DFT results

| formula | space group | system | measured | theory | result |
|---|---|---|---|---|---|
| Sr₄AuZn₃ | #25 | substitutional Pd on the Au site (PdAu), 1 out of 4 | - | r²SCAN | density of states within about 0.4 eV of the Fermi level 0.724 states/eV per atom |
| YScPd₂ | #225 | - | - | HSE | density of states within about 0.4 eV of the Fermi level 0.514 states/eV per atom |
| hexagonal tantalum diboride | - | substitutional Nb on the Ta site (NbTa), 1 out of 8 | - | WC | density of states within about 0.4 eV of the Fermi level 0.315 states/eV per atom |
| Ti₂Cl₃I₃ | #38 | - | - | rVV10 | density of states within about 0.4 eV of the Fermi level 0.890 states/eV per atom; spin polarisation near the Fermi level 11.29 %; largest spin moment on one atom 0.087 μB |
| Sc₅Ge₂Te₂ | #64 | substitutional As on the Ge site (AsGe), 1 out of 8 | - | r2SCAN+SOC | density of states within about 0.4 eV of the Fermi level 0.796 states/eV per atom |
| Fe2Si | P-3m1 | Ga substituting for Si, 1 in 12 | - | HSE | density of states within about 0.4 eV of the Fermi level 0.374 states/eV per atom; spin polarisation near the Fermi level -32.47 %; net spin moment of the cell 53.74 μB; largest spin moment on one atom 2.965 μB |
| Nb₃O₂N | #123 | - | - | rev-vdW-DF2 | density of states within about 0.4 eV of the Fermi level 0.253 states/eV per atom |
| SrZn₂In | #160 | - | - | BEEF-vdW | density of states within about 0.4 eV of the Fermi level 0.490 states/eV per atom |
| iron distannide (FeSn₂) | #69 | - | FeSn2 (C16 (CuAl2 type), I4/mcm): ordered moment = 1.64 μB (for Fe, 5 K) | AM05 | density of states within about 0.4 eV of the Fermi level 0.571 states/eV per atom; largest spin moment on one atom 1.653 μB |
| TiW₂Al₅ | #123 | neutral Al-on-W antisite (AlW) (next to 12 Al), supercell size: 32 atoms | - | optB86b-vdW | density of states within about 0.4 eV of the Fermi level 0.542 states/eV per atom |
| W₃VS₇Se | #156 | - | - | r²SCAN | density of states within about 0.4 eV of the Fermi level 0.120 states/eV per atom; spin polarisation near the Fermi level -44.51 %; largest spin moment on one atom 0.928 μB |
| Ta₄VC₅ | #139 | substitutional N on the C site (N(C)) (next to 6 Ta), 1 out of 25 | - | GGA-PBEsol | density of states within about 0.4 eV of the Fermi level 0.411 states/eV per atom |